Calculated properties

| Compound | Space group | Theory | Result |
|---|---|---|---|
| FeVO4 | I-4, no. 82 | r2SCAN+U | mean electron effective mass 2.80 m_e |
| ScPtZn2 | Pmmn, no. 59 | r2SCAN | bulk modulus 121 GPa |